Task: estimate the r2SCAN with HSE06 band edges result for a film of Ti3Nb on zirconia (remark: a learned potential made the glass; doubtful).
Answer: hole barrier 4.122 eV